DFT results

formula & system & functional & effective coordination number of La & mean bond length of La [Å] & effective coordination number of Hf & mean bond length of Hf [Å] & effective coordination number of V & mean bond length of V [Å] \\
\hline
monoclinic P21/c HfO$_{2}$ co-doped with La (9.38%) and V (9.38%) on the cation sublattice & stress-free, one quasi-random Hf26La3V3O64 cell & r2SCAN+rVV10 & 6.4 & 2.349 & 6.4 & 2.120 & 4.4 & 1.813 \\